DFT results

r2SCAN run on Pb3CdS2Se2 (R-3m), (11-20) face, d_slab = 4.2 Å finished: EA = 3.0 eV
PBEsol run on CsKNa2Te2 (P-3m1), (10-10) surface, 13.9 Å film finished: EA = 2.7 eV